crystal; space group; system; theory; distance from the Cr atom to its nearest neighbour, N (charge -2) [Å]; displacement of the Cr atom from the lattice site (charge -2) [Å]
alpha-trisilicon tetranitride; No. 159; Cr at the Si position (Cr_Si), on the 6c site with 4 N neighbours at a mean 1.74 Å; HSE06; 1.96; 0.10